DFT results

At the DFT (r2SCAN) level, Sr4ZnSi7 [P3m1] shows a compression modulus of 55 GPa.